First-principles data

Crystal	Symmetry	System	Functional	Remark	Result
Pb2ZrTiO6	Pmm2	-2.25% biaxial strain in the (001) plane, other dimensions held	DFT (PBEsol)	doubtful	conduction-band effective mass 0.96 mₑ
HgZn2CdSe2Te2	Cmm2	-	HSE06@PBE	-	calculated energy gap 0.9 eV
Ti2WHfO8	P-4m2	biaxially strained by +1% in the (110) plane	CHGNet 0.3.0 (machine-learned potential)	-	ΔE vs. the undeformed cell 0.879 meV per atom; ⟨σ∥⟩ (tension positive) 1.131 GPa
NbBiBa2O6	Pmm2	-	DFT (PBEsol)	doubtful	hole conductivity effective mass (directional harmonic mean) 1.018 mₑ